DFT results

compound & system & method & Au–ligand Wiberg bond order (ring N donor) & WBI of the Au–O(hydroxide) bond & Au–O$_{w}$ Wiberg bond index (min) & highest Wiberg bond index (WBI) between Au and a coordinated water molecule \\
\hline
[Au(C$_{2}$H$_{3}$N$_{3}$)(OH)(H$_{2}$O)$_{2}$]2+ in water & square planar, singlet, ligand bound by 1 ring N, protonated at ring N; ligand, in any protonation state: 1,2,4-triazole & ωB97M-V/SMD//B3LYP-D4 with no outer waters & 0.49 & 0.61 & 0.28 & 0.31 \\